DFT results

monoclinic gallium niobium sulfide GaNbS4 (P2/m), (100) plane strained biaxially by -1% | PBE+D3(BJ) | maximum first-shell bond length around gallium 2.631 angstrom | relative change in the (100) interplanar spacing 0.518 %
MoP (P63/mmc) | r2SCAN | DOS within ~0.2 eV of E_F 0.418 states/eV per atom
cubic TiAgGa2 intermetallic (Fm-3m) | PBE | lowest zone-centre optic mode frequency (negative when imaginary) 123.8 cm-1
1T-HfS2 (P-3m1), +2% uniaxial strain along [1-100] | r²SCAN+D3(BJ)-ATM | calculated VBM–CBM gap 1.39 eV [measured: HfS2 (P-3m1): band gap = 1.96 eV (n-type)]
orthorhombic ordered Mg0.2Cd0.8Te (Imm2), (010) plane strained biaxially by +3.6% | PBE | ⟨σ_∥⟩ (tension positive) 2.062 GPa
monoclinic hafnium titanium iridium silicide HfTi2IrSi4 (Pm) | MACE-MPA-0 (machine-learned potential) | compression modulus 134 GPa
tetragonal MnFe6Pt2Co intermetallic (P4mm) | PET-OMat-S (machine-learned potential) | compression modulus 178 GPa
orthorhombic RuCoNi2Al4 intermetallic (Pmmm) | r2SCAN (remark: doubtful: it includes the strain energy of another functional's geometry) | formation energy per atom -0.69 eV/atom